r²SCAN ΔSCF predicts that Al on Ga's site next to Sn on In's site in InGaZnO4 (P2/m) (Ga and Zn ordered in rows, charge +1, on the In site with 6 O at 2.17 to 2.23 Å, atom: O with 1 Al at 1.94 Å, 1 Sn at 2.13 Å and 2 In at 2.27 Å, 1.9 Å from the defect) (remark: such values missed their lab check) has an oxygen 1s core-electron binding energy minus its value at the same site in the defect-free lattice of 0.55 eV, an O 1s BE shift referenced to the mean over O sites in the pristine host of 0.45 eV, an O 1s initial-state CLS vs. the equivalent site in defect-free bulk of 0.46 eV and a screening contribution to the O 1s binding-energy shift with respect to the corresponding site in the pristine crystal of 0.09 eV.